{"compound": "ZnHg2Mg3S6", "space_group": "P3m1, No. 156", "method": "PBE", "calculated widest DOS gap near the Fermi level E_F [eV]": 0.998, "calculated occupied-unoccupied gap [eV]": 0.998}
{"compound": "BeHgZnTe3", "space_group": "Cm", "system": "(010) surface, 8.5 Å film", "method": "LAK", "calculated minimum direct band gap [eV]": 1.984}